Calculated properties

According to MACE-MPA-0 (machine-learned potential), Ge<sub>2</sub>SbGaTe<sub>4</sub>Se (P3m1) (remark: doubtful: it includes the strain energy of another functional's geometry) has an enthalpy of mixing ΔH<sub>mix</sub> from the P3m1 end members Ge<sub>2</sub>SbGaTe<sub>5</sub> and Ge<sub>2</sub>SbGaSe<sub>5</sub> of 8.911 meV per atom.